Relaxed structures from a DFT study of the reaction ZnEt2 → ZnEt* + Et* (dissociative adsorption) on bare Cu(100)

They can include metastable forms and reference structures, such as a clean host or a free molecule. Learned potentials proposed many of the starting structures, and made any amorphous part.

A slab (C4Cu64H10Zn), relaxed in r2SCAN+rVV10 with the first 32 atoms held:
79
Lattice="10.07 0 0 0 10.07 0 0 0 25" pbc="T T F"
Cu 1.259 1.259 6
Cu 3.776 1.259 6
Cu 6.294 1.259 6
Cu 8.811 1.259 6
Cu 1.259 3.776 6
Cu 3.776 3.776 6
Cu 6.294 3.776 6
Cu 8.811 3.776 6
Cu 1.259 6.294 6
Cu 3.776 6.294 6
Cu 6.294 6.294 6
Cu 8.811 6.294 6
Cu 1.259 8.811 6
Cu 3.776 8.811 6
Cu 6.294 8.811 6
Cu 8.811 8.811 6
Cu 0 0 7.78
Cu 2.518 0 7.78
Cu 5.035 0 7.78
Cu 7.552 0 7.78
Cu 0 2.518 7.78
Cu 2.518 2.518 7.78
Cu 5.035 2.518 7.78
Cu 7.552 2.518 7.78
Cu 0 5.035 7.78
Cu 2.518 5.035 7.78
Cu 5.035 5.035 7.78
Cu 7.552 5.035 7.78
Cu 0 7.552 7.78
Cu 2.518 7.552 7.78
Cu 5.035 7.552 7.78
Cu 7.552 7.552 7.78
Cu 3.765 1.239 9.587
Cu 1.259 1.259 9.604
Cu 6.294 1.259 9.565
Cu 8.822 1.278 9.586
Cu 1.242 3.763 9.587
Cu 3.781 3.778 9.56
Cu 6.296 3.781 9.569
Cu 8.823 3.765 9.598
Cu 1.259 6.294 9.561
Cu 3.783 6.294 9.567
Cu 6.294 6.294 9.573
Cu 8.804 6.294 9.567
Cu 1.275 8.825 9.587
Cu 3.764 8.823 9.599
Cu 6.292 8.807 9.569
Cu 8.806 8.809 9.56
Cu 5.071 0.004 11.301
Cu 7.554 -0.001 11.304
Cu 2.555 2.546 11.289
Cu 5.033 2.518 11.304
Cu 7.517 2.514 11.301
Cu 2.52 5.03 11.299
Cu 5.032 5.031 11.309
Cu 7.55 5.038 11.305
Cu 0.003 5.077 11.296
Cu 2.515 7.511 11.295
Cu 5.038 7.55 11.305
Cu 7.556 7.557 11.309
Cu 10.068 7.557 11.299
Cu 10.032 10.042 11.289
Cu 10.058 2.534 11.446
Cu 2.529 10.054 11.448
Zn 1.258 1.259 13.091
H 9.293 3.132 13.347
H 3.297 9.454 13.345
H 1.358 4.4 13.837
H 1.164 8.18 13.826
C 0.054 2.659 13.9
C 2.462 9.924 13.895
H 2.97 0.498 14.625
H 9.613 2.016 14.627
C 0.896 3.739 14.578
C 1.62 8.843 14.569
H 1.709 3.315 15.175
H 0.291 4.365 15.243
H 2.224 8.219 15.236
H 0.802 9.264 15.162

A slab (C4Cu64H10Zn), relaxed in r2SCAN+rVV10 with the first 32 atoms held:
79
Lattice="10.07 0 0 0 10.07 0 0 0 25" pbc="T T F"
Cu 1.259 1.259 6
Cu 3.776 1.259 6
Cu 6.294 1.259 6
Cu 8.811 1.259 6
Cu 1.259 3.776 6
Cu 3.776 3.776 6
Cu 6.294 3.776 6
Cu 8.811 3.776 6
Cu 1.259 6.294 6
Cu 3.776 6.294 6
Cu 6.294 6.294 6
Cu 8.811 6.294 6
Cu 1.259 8.811 6
Cu 3.776 8.811 6
Cu 6.294 8.811 6
Cu 8.811 8.811 6
Cu 0 0 7.78
Cu 2.518 0 7.78
Cu 5.035 0 7.78
Cu 7.552 0 7.78
Cu 0 2.518 7.78
Cu 2.518 2.518 7.78
Cu 5.035 2.518 7.78
Cu 7.552 2.518 7.78
Cu 0 5.035 7.78
Cu 2.518 5.035 7.78
Cu 5.035 5.035 7.78
Cu 7.552 5.035 7.78
Cu 0 7.552 7.78
Cu 2.518 7.552 7.78
Cu 5.035 7.552 7.78
Cu 7.552 7.552 7.78
Cu 1.261 1.261 9.582
Cu 3.772 1.261 9.57
Cu 6.301 1.259 9.563
Cu 8.816 1.255 9.57
Cu 1.26 3.774 9.567
Cu 3.792 3.792 9.586
Cu 6.281 3.794 9.591
Cu 8.808 3.774 9.57
Cu 1.258 6.298 9.567
Cu 3.795 6.277 9.599
Cu 6.269 6.271 9.611
Cu 8.806 6.297 9.57
Cu 1.256 8.816 9.575
Cu 3.773 8.809 9.571
Cu 6.297 8.806 9.569
Cu 8.816 8.815 9.573
Cu 0.001 0.003 11.314
Cu 5.043 0.001 11.303
Cu 7.552 -0.001 11.308
Cu 2.512 2.521 11.316
Cu 5.055 2.479 11.294
Cu 7.555 2.511 11.302
Cu 10.06 2.522 11.305
Cu 0 5.038 11.307
Cu 2.48 5.049 11.305
Cu 7.59 5.032 11.303
Cu 2.508 7.554 11.302
Cu 5.03 7.589 11.307
Cu 7.555 7.557 11.3
Cu 10.067 7.551 11.311
Cu 2.524 10.061 11.314
Cu 5.032 5.022 11.53
Zn 3.758 3.718 13.108
H 6.262 5.466 13.363
H 4.479 7.217 13.634
H 2.753 0.668 13.652
C 5.246 5.18 13.676
H 1.648 2.841 14.281
C 4.536 6.364 14.324
H 5.444 4.387 14.413
C 2.717 2.695 14.459
C 3.05 1.211 14.563
H 3.503 6.132 14.6
H 4.12 1.031 14.695
H 5.054 6.708 15.225
H 2.528 0.731 15.398
H 2.955 3.21 15.398

A slab (C4Cu64H10Zn), relaxed in r2SCAN+rVV10 with the first 32 atoms held:
79
Lattice="10.07 0 0 0 10.07 0 0 0 25" pbc="T T F"
Cu 1.259 1.259 6
Cu 3.776 1.259 6
Cu 6.294 1.259 6
Cu 8.811 1.259 6
Cu 1.259 3.776 6
Cu 3.776 3.776 6
Cu 6.294 3.776 6
Cu 8.811 3.776 6
Cu 1.259 6.294 6
Cu 3.776 6.294 6
Cu 6.294 6.294 6
Cu 8.811 6.294 6
Cu 1.259 8.811 6
Cu 3.776 8.811 6
Cu 6.294 8.811 6
Cu 8.811 8.811 6
Cu 0 0 7.78
Cu 2.518 0 7.78
Cu 5.035 0 7.78
Cu 7.552 0 7.78
Cu 0 2.518 7.78
Cu 2.518 2.518 7.78
Cu 5.035 2.518 7.78
Cu 7.552 2.518 7.78
Cu 0 5.035 7.78
Cu 2.518 5.035 7.78
Cu 5.035 5.035 7.78
Cu 7.552 5.035 7.78
Cu 0 7.552 7.78
Cu 2.518 7.552 7.78
Cu 5.035 7.552 7.78
Cu 7.552 7.552 7.78
Cu 1.271 1.27 9.587
Cu 3.757 1.277 9.58
Cu 6.296 1.254 9.566
Cu 8.817 1.257 9.577
Cu 1.28 3.755 9.606
Cu 3.752 3.762 9.599
Cu 6.294 3.781 9.563
Cu 8.819 3.777 9.571
Cu 1.259 6.29 9.573
Cu 3.776 6.289 9.574
Cu 6.297 6.299 9.573
Cu 8.807 6.299 9.57
Cu 1.259 8.816 9.571
Cu 3.776 8.812 9.564
Cu 6.295 8.813 9.58
Cu 8.807 8.808 9.572
Cu 7.558 0.002 11.315
Cu 5.072 2.536 11.291
Cu 7.556 2.523 11.306
Cu 10.038 2.517 11.312
Cu 5.043 5.038 11.298
Cu 7.554 5.03 11.309
Cu 10.061 5.046 11.294
Cu 2.52 5.067 11.318
Cu 0.003 7.553 11.308
Cu 2.516 7.557 11.31
Cu 5.028 7.55 11.307
Cu 7.552 7.55 11.313
Cu 2.519 10.036 11.323
Cu 0 10.059 11.3
Cu 5.028 10.068 11.301
Cu 2.507 2.496 11.522
Zn 3.861 1.285 13.109
H 0.953 2.669 13.351
C 2.036 2.612 13.555
H 2.302 4.775 13.573
H 6.687 10.001 13.768
H 6.865 1.647 14.107
C 2.52 3.901 14.208
H 2.079 1.78 14.277
H 3.601 3.904 14.371
C 6.439 0.717 14.495
C 4.934 0.826 14.706
H 4.527 9.955 15.09
H 2.03 4.081 15.171
H 6.971 0.474 15.421
H 4.703 1.601 15.446

A slab (C4Cu64H10Zn), relaxed in r2SCAN+rVV10 with the first 32 atoms held:
79
Lattice="10.07 0 0 0 10.07 0 0 0 25" pbc="T T F"
Cu 1.259 1.259 6
Cu 3.776 1.259 6
Cu 6.294 1.259 6
Cu 8.811 1.259 6
Cu 1.259 3.776 6
Cu 3.776 3.776 6
Cu 6.294 3.776 6
Cu 8.811 3.776 6
Cu 1.259 6.294 6
Cu 3.776 6.294 6
Cu 6.294 6.294 6
Cu 8.811 6.294 6
Cu 1.259 8.811 6
Cu 3.776 8.811 6
Cu 6.294 8.811 6
Cu 8.811 8.811 6
Cu 0 0 7.78
Cu 2.518 0 7.78
Cu 5.035 0 7.78
Cu 7.552 0 7.78
Cu 0 2.518 7.78
Cu 2.518 2.518 7.78
Cu 5.035 2.518 7.78
Cu 7.552 2.518 7.78
Cu 0 5.035 7.78
Cu 2.518 5.035 7.78
Cu 5.035 5.035 7.78
Cu 7.552 5.035 7.78
Cu 0 7.552 7.78
Cu 2.518 7.552 7.78
Cu 5.035 7.552 7.78
Cu 7.552 7.552 7.78
Cu 1.27 1.271 9.598
Cu 3.76 1.271 9.586
Cu 6.295 1.258 9.56
Cu 8.811 1.253 9.567
Cu 1.272 3.757 9.585
Cu 3.778 3.774 9.603
Cu 6.28 3.794 9.587
Cu 8.811 3.777 9.563
Cu 1.256 6.298 9.556
Cu 3.797 6.28 9.586
Cu 6.283 6.283 9.597
Cu 8.809 6.3 9.568
Cu 1.251 8.814 9.568
Cu 3.776 8.811 9.563
Cu 6.299 8.811 9.568
Cu 8.811 8.811 9.574
Cu 5.036 0.003 11.302
Cu 7.548 0.005 11.308
Cu 10.067 -0.001 11.306
Cu 5.066 2.484 11.299
Cu 7.548 2.518 11.301
Cu 10.031 2.521 11.298
Cu 0.005 5.038 11.297
Cu 7.593 5.033 11.298
Cu 2.482 5.07 11.281
Cu 0.005 7.548 11.311
Cu 2.515 7.548 11.297
Cu 5.031 7.591 11.299
Cu 7.553 7.555 11.306
Cu 2.52 10.03 11.298
Cu 2.508 2.5 11.442
Cu 5.052 5.042 11.447
Zn 3.745 3.798 13.092
H 2.033 1.629 13.338
H 5.917 5.505 13.339
H 0.561 3.636 13.825
H 3.914 6.981 13.829
C 2.42 2.504 13.888
C 5.041 5.12 13.889
H 3.108 2.057 14.618
C 1.261 3.233 14.565
H 5.487 4.43 14.618
C 4.315 6.279 14.568
H 0.695 2.564 15.221
H 1.601 4.078 15.17
H 3.47 5.941 15.173
H 4.986 6.843 15.224

A slab (C4Cu64H10Zn), relaxed in r2SCAN+rVV10 with the first 32 atoms held:
79
Lattice="10.07 0 0 0 10.07 0 0 0 25" pbc="T T F"
Cu 1.259 1.259 6
Cu 3.776 1.259 6
Cu 6.294 1.259 6
Cu 8.811 1.259 6
Cu 1.259 3.776 6
Cu 3.776 3.776 6
Cu 6.294 3.776 6
Cu 8.811 3.776 6
Cu 1.259 6.294 6
Cu 3.776 6.294 6
Cu 6.294 6.294 6
Cu 8.811 6.294 6
Cu 1.259 8.811 6
Cu 3.776 8.811 6
Cu 6.294 8.811 6
Cu 8.811 8.811 6
Cu 0 0 7.78
Cu 2.518 0 7.78
Cu 5.035 0 7.78
Cu 7.552 0 7.78
Cu 0 2.518 7.78
Cu 2.518 2.518 7.78
Cu 5.035 2.518 7.78
Cu 7.552 2.518 7.78
Cu 0 5.035 7.78
Cu 2.518 5.035 7.78
Cu 5.035 5.035 7.78
Cu 7.552 5.035 7.78
Cu 0 7.552 7.78
Cu 2.518 7.552 7.78
Cu 5.035 7.552 7.78
Cu 7.552 7.552 7.78
Cu 3.772 3.775 9.539
Cu 3.793 1.239 9.588
Cu 8.791 1.243 9.598
Cu 1.26 1.26 9.57
Cu 6.295 1.257 9.574
Cu 1.259 3.781 9.57
Cu 6.295 3.779 9.558
Cu 8.819 3.777 9.567
Cu 1.264 6.289 9.582
Cu 3.772 6.299 9.565
Cu 6.287 6.291 9.573
Cu 8.817 6.293 9.568
Cu 1.259 8.81 9.572
Cu 3.795 8.828 9.602
Cu 6.292 8.813 9.581
Cu 8.789 8.829 9.6
Cu 2.513 0.003 11.311
Cu 10.066 0 11.308
Cu 0.006 2.515 11.308
Cu 2.515 2.514 11.305
Cu 5.037 2.55 11.292
Cu 7.565 2.557 11.292
Cu 0.001 5.035 11.31
Cu 2.526 5.035 11.335
Cu 5.028 5.028 11.332
Cu 7.545 5.033 11.306
Cu 5.023 7.514 11.306
Cu 7.565 7.515 11.295
Cu 0.002 7.557 11.308
Cu 2.516 7.555 11.312
Cu 5.069 0.008 11.428
Cu 7.511 10.066 11.419
Zn 3.782 3.771 13.096
C 6.207 0.041 13.166
H 7.27 0.321 13.35
H 5.667 0.924 13.533
H 6.463 8.007 13.69
H 4.817 8.599 13.906
C 5.871 8.876 13.999
H 3.383 1.033 14.437
H 1.891 1.917 14.703
C 2.923 1.815 15.049
C 3.684 3.136 14.956
H 6.07 9.045 15.065
H 4.71 3.033 15.321
H 3.203 3.916 15.554
H 2.887 1.44 16.078

A slab (C4Cu64H10Zn), relaxed in r2SCAN+rVV10 with the first 32 atoms held:
79
Lattice="10.07 0 0 0 10.07 0 0 0 25" pbc="T T F"
Cu 1.259 1.259 6
Cu 3.776 1.259 6
Cu 6.294 1.259 6
Cu 8.811 1.259 6
Cu 1.259 3.776 6
Cu 3.776 3.776 6
Cu 6.294 3.776 6
Cu 8.811 3.776 6
Cu 1.259 6.294 6
Cu 3.776 6.294 6
Cu 6.294 6.294 6
Cu 8.811 6.294 6
Cu 1.259 8.811 6
Cu 3.776 8.811 6
Cu 6.294 8.811 6
Cu 8.811 8.811 6
Cu 0 0 7.78
Cu 2.518 0 7.78
Cu 5.035 0 7.78
Cu 7.552 0 7.78
Cu 0 2.518 7.78
Cu 2.518 2.518 7.78
Cu 5.035 2.518 7.78
Cu 7.552 2.518 7.78
Cu 0 5.035 7.78
Cu 2.518 5.035 7.78
Cu 5.035 5.035 7.78
Cu 7.552 5.035 7.78
Cu 0 7.552 7.78
Cu 2.518 7.552 7.78
Cu 5.035 7.552 7.78
Cu 7.552 7.552 7.78
Cu 3.778 1.251 9.538
Cu 1.256 1.252 9.564
Cu 6.313 1.278 9.591
Cu 8.793 1.279 9.602
Cu 1.258 3.773 9.57
Cu 3.779 3.777 9.558
Cu 6.295 3.772 9.577
Cu 8.809 3.775 9.579
Cu 1.258 6.298 9.569
Cu 3.78 6.301 9.569
Cu 6.31 6.275 9.598
Cu 8.793 6.275 9.597
Cu 1.263 8.813 9.578
Cu 3.777 8.81 9.57
Cu 6.288 8.818 9.575
Cu 8.81 8.814 9.569
Cu 2.52 -0.001 11.322
Cu 5.033 0.005 11.331
Cu 7.549 0.005 11.313
Cu 0.04 2.497 11.3
Cu 2.521 2.519 11.31
Cu 5 2.506 11.304
Cu 2.524 5.03 11.303
Cu 5.002 5.037 11.295
Cu 0.039 5.052 11.298
Cu 2.518 7.55 11.312
Cu 5.038 7.558 11.31
Cu 7.552 7.557 11.306
Cu 10.064 7.556 11.306
Cu 10.067 10.066 11.309
Cu 7.553 2.559 11.425
Cu 7.555 4.998 11.422
Zn 3.779 1.251 13.1
C 7.619 3.803 13.161
H 7.055 2.896 13.451
H 6.946 4.611 13.492
H 9.595 3.016 13.657
H 9.504 4.777 13.69
C 8.943 3.86 13.914
H 2.019 3.114 14.778
H 1.283 1.52 14.873
C 3.458 1.492 15.025
H 8.797 3.833 15.001
C 2.096 2.138 15.265
H 4.269 2.111 15.42
H 3.529 0.513 15.505
H 1.902 2.291 16.332

A slab (C4Cu64H10Zn), relaxed in r2SCAN+rVV10 with the first 32 atoms held:
79
Lattice="10.07 0 0 0 10.07 0 0 0 25" pbc="T T F"
Cu 1.259 1.259 6
Cu 3.776 1.259 6
Cu 6.294 1.259 6
Cu 8.811 1.259 6
Cu 1.259 3.776 6
Cu 3.776 3.776 6
Cu 6.294 3.776 6
Cu 8.811 3.776 6
Cu 1.259 6.294 6
Cu 3.776 6.294 6
Cu 6.294 6.294 6
Cu 8.811 6.294 6
Cu 1.259 8.811 6
Cu 3.776 8.811 6
Cu 6.294 8.811 6
Cu 8.811 8.811 6
Cu 0 0 7.78
Cu 2.518 0 7.78
Cu 5.035 0 7.78
Cu 7.552 0 7.78
Cu 0 2.518 7.78
Cu 2.518 2.518 7.78
Cu 5.035 2.518 7.78
Cu 7.552 2.518 7.78
Cu 0 5.035 7.78
Cu 2.518 5.035 7.78
Cu 5.035 5.035 7.78
Cu 7.552 5.035 7.78
Cu 0 7.552 7.78
Cu 2.518 7.552 7.78
Cu 5.035 7.552 7.78
Cu 7.552 7.552 7.78
Cu 3.779 1.251 9.537
Cu 1.255 1.25 9.563
Cu 6.313 1.275 9.591
Cu 8.793 1.278 9.6
Cu 1.258 3.774 9.57
Cu 3.777 3.778 9.557
Cu 6.296 3.775 9.574
Cu 8.809 3.776 9.578
Cu 1.259 6.3 9.57
Cu 3.779 6.302 9.57
Cu 6.31 6.275 9.599
Cu 8.793 6.274 9.599
Cu 1.265 8.815 9.581
Cu 3.775 8.81 9.571
Cu 6.287 8.816 9.575
Cu 8.811 8.813 9.57
Cu 2.523 0.003 11.334
Cu 5.031 0.003 11.331
Cu 7.549 0.002 11.311
Cu 0.038 2.497 11.3
Cu 2.518 2.516 11.305
Cu 5.005 2.512 11.29
Cu 2.523 5.029 11.305
Cu 5 5.04 11.295
Cu 0.039 5.052 11.298
Cu 2.518 7.551 11.315
Cu 5.037 7.557 11.312
Cu 7.553 7.554 11.307
Cu 10.065 7.557 11.307
Cu 10.068 10.066 11.31
Cu 7.555 2.557 11.425
Cu 7.553 4.995 11.423
Zn 3.773 1.263 13.096
C 7.613 3.769 13.165
H 6.978 2.925 13.485
H 7.006 4.644 13.46
H 9.53 2.867 13.701
H 9.557 4.631 13.671
C 8.936 3.762 13.924
H 4.371 3.898 14.566
H 2.637 3.648 14.666
C 3.805 1.829 14.979
H 8.781 3.783 15.009
C 3.594 3.337 15.095
H 4.765 1.525 15.406
H 3.024 1.274 15.506
H 3.607 3.67 16.139

A slab (C4Cu64H10Zn), relaxed in r2SCAN+rVV10 with the first 32 atoms held:
79
Lattice="10.07 0 0 0 10.07 0 0 0 25" pbc="T T F"
Cu 1.259 1.259 6
Cu 3.776 1.259 6
Cu 6.294 1.259 6
Cu 8.811 1.259 6
Cu 1.259 3.776 6
Cu 3.776 3.776 6
Cu 6.294 3.776 6
Cu 8.811 3.776 6
Cu 1.259 6.294 6
Cu 3.776 6.294 6
Cu 6.294 6.294 6
Cu 8.811 6.294 6
Cu 1.259 8.811 6
Cu 3.776 8.811 6
Cu 6.294 8.811 6
Cu 8.811 8.811 6
Cu 0 0 7.78
Cu 2.518 0 7.78
Cu 5.035 0 7.78
Cu 7.552 0 7.78
Cu 0 2.518 7.78
Cu 2.518 2.518 7.78
Cu 5.035 2.518 7.78
Cu 7.552 2.518 7.78
Cu 0 5.035 7.78
Cu 2.518 5.035 7.78
Cu 5.035 5.035 7.78
Cu 7.552 5.035 7.78
Cu 0 7.552 7.78
Cu 2.518 7.552 7.78
Cu 5.035 7.552 7.78
Cu 7.552 7.552 7.78
Cu 3.774 1.26 9.533
Cu 1.249 1.261 9.56
Cu 6.302 1.259 9.562
Cu 8.811 1.257 9.581
Cu 1.284 3.79 9.603
Cu 3.773 3.781 9.572
Cu 6.272 3.793 9.599
Cu 8.812 3.772 9.573
Cu 1.28 6.278 9.599
Cu 3.777 6.292 9.579
Cu 6.274 6.276 9.598
Cu 8.813 6.293 9.569
Cu 1.258 8.817 9.573
Cu 3.773 8.806 9.561
Cu 6.296 8.81 9.569
Cu 8.813 8.814 9.578
Cu 0.006 0.001 11.315
Cu 2.523 0.009 11.328
Cu 0.001 2.519 11.313
Cu 2.51 2.476 11.311
Cu 5.039 2.484 11.291
Cu 7.55 2.519 11.313
Cu 0.002 5.036 11.307
Cu 7.554 5.034 11.307
Cu 7.557 7.546 11.305
Cu 10.068 7.548 11.308
Cu 2.5 7.596 11.302
Cu 5.052 7.59 11.302
Cu 5.029 10.067 11.308
Cu 7.546 10.068 11.312
Cu 2.559 5.04 11.424
Cu 4.996 5.038 11.426
Zn 3.768 1.218 13.096
C 3.781 5.134 13.163
H 2.901 4.534 13.46
H 4.619 4.491 13.483
H 2.926 7.075 13.686
H 4.69 7.051 13.687
C 3.8 6.455 13.923
H 6.111 2.685 14.453
H 6.379 0.969 14.695
C 4.297 1.572 14.958
H 3.797 6.297 15.009
C 5.801 1.825 15.055
H 3.723 2.433 15.314
H 3.998 0.71 15.561
H 6.115 2.02 16.086
